DFT results

Within r2SCAN+rVV10, the reaction Si-O + H2O → Si-OH + H-O of one molecule with one Si-O bond in low-density SiO2 glass (at one 1.63 Å bond picked for a low transition state and for a low product, with the attacked Si bonded to 4 O, and the leaving O to 2 Si at an angle of 160° to the bond) (remark: barely checked against measurements; the glass is a bond-switching model; probably about 0.2 eV too low, to judge by coupled cluster on molecules) is found to have a transition-state energy (relative to the free gas and the empty glass) of 0.46 eV and an activation barrier (from the molecule's lowest state beside the bond) of 1.02 eV.